When rock-salt NaCl (Fm-3m, #225) is calculated with GW (G₀W₀@PBE), the calculated energy band gap is 8.04 eV. As measured, it has a band gap of 8.6 eV (NaCl structure).
We ran GGA-PBE on CuAu-I ordered In0.5Ga0.5As (ε_biax = -1.5% in the (001) plane) and found that its strain component in the direction normal to (001) is 1.439 %.
We ran GGA-PBE on ordered Sn0.25Ge0.75 (Cm, #8) (shear strain of +3% between the [001] and [100] directions) and found that its density of electronic states g(E) within roughly 0.4 eV on either side of the Fermi level is 0.109 states/eV per atom, its strain energy per atom is 2.317 meV atom⁻¹ and its shearing stress is 0.878 GPa.
When SnO (P63mc, #186) is calculated with DFT-LDA (remark: doubtful: it includes the strain energy of another functional's geometry), the energy difference ΔE with respect to the Cmce phase is 332.5 meV atom⁻¹.
When MgZn2O3 (P-3m1, #164) is calculated with SevenNet-l3i5 (machine-learned potential), the energy difference ΔE with respect to the Cm phase is 61.59 meV atom⁻¹.
We ran r²SCAN on Ti5TaAl2C4 (P3m1, #156) and found that its cell volume per atom is 12.8 Å³ per atom.
When LiTl2InF6 (Fm-3m, #225) (-1% axial strain in the [001] direction) is calculated with vdW-DF2, the cell volume per atom is 16.2 Å³ per atom.
We ran r²SCAN on Hf3GeO8 (Pmm2) (remark: doubtful) and found that its hole conductivity effective mass (directional harmonic mean) is 1.838 m_0.